LiVF4 (space group Cmmm), (010) surface, 10.0 Å film by r²SCAN -> maximum atom-resolved spin moment 1.874 Bohr magnetons
monoclinic Cd2Hg2SSe3 (space group Pm), neutral Se-site vacancy (site 3 of 3), 32-atom cell, μ_i = μ_i(pure element) by r²SCAN -> E_f 2.06 eV
IrPdZnSn (space group I-4m2), (100) surface, 6.2 Å film by HSE -> calculated electronic band gap 0.00 eV
tetragonal titanium molybdenum carbide Ti4MoC4 (space group I4/m) by GGA-PBEsol -> bulk modulus 236 GPa
monoclinic V2Sn2S5Se3 (space group Cm), two-dimensional crystal, number of layers: 1 by HSE06+D3(BJ) (remark: doubtful: the cells may be in different spin or electronic states, so their differences needn't come from the stated change) -> maximum atom-resolved spin moment 1.327 Bohr magnetons
tetragonal Hf-Zr-In compound HfZr5In4 (space group P4/mmm) by r²SCAN+SOC (remark: doubtful: it includes the strain energy of another functional's geometry) -> formation enthalpy -0.36 eV atom⁻¹
Ru2Ni2Cu (space group I4/mmm), (110) surface, 5.5 Å film by BEEF-vdW -> density of states N(E) averaged over approximately E_F ± 0.2 eV 1.153 states/eV per atom
(110)-oriented tetragonal V-Al compound V2Al3 surface (space group P4/m), 8.5 Å slab by r²SCAN -> density of states N(E) averaged over approximately E_F ± 0.2 eV 0.640 states/eV per atom
monoclinic hafnium titanium vanadium selenide HfTi2VSe8 (space group P2/m) by rVV10 -> net magnetic moment μ 0.11 μ_B/atom
trigonal scandium tin antimonide Sc10Sn3Sb3 (space group P31m) by HISS -> density of states N(E) averaged over approximately E_F ± 0.4 eV 0.510 states/eV per atom
Ca5VO6 (space group C2/m), neutral O vacancy (site 2 of 2), 36-atom cell by GGA-PBEsol (remark: not the ground state) -> net spin magnetisation per cell 9 Bohr magnetons, maximum atom-resolved spin moment 2.309 Bohr magnetons
Cs2MoOCl5 (space group I4mm), (100) surface, 3.6 Å film by PBEsol+DMFT -> maximum PM-phase persistent d-shell moment 0.944 Bohr magnetons, instantaneous d-shell moment (maximum over sites) 1.734 Bohr magnetons